ordered Sc0.5In0.5N in Cm, #8 (uniaxially strained by -1.5% along [010]) was studied in PBE, where its d_max from In to its first coordination shell equals 2.374 Å and its mean transverse normal strain equals 0.354 %.